First-principles data

Cs2K3NaH4F2 (space group C2) was studied in r2SCAN, where its mean distance from Na to its 5 nearest neighbours equals 2.407 Å and its mean distance from K to its 5 nearest neighbours equals 2.634 Å. Within r2SCAN, monoclinic Na2SnO3 (space group C2/c, No. 15) is found to have a mean distance from Na to its 5 nearest neighbours of 2.365 Å. monoclinic Cs2NaLi3F6 (space group C2, No. 5) was studied in r2SCAN, where its mean distance from Na to its 5 nearest neighbours equals 2.221 Å and its mean distance from Li to its 5 nearest neighbours equals 2.072 Å.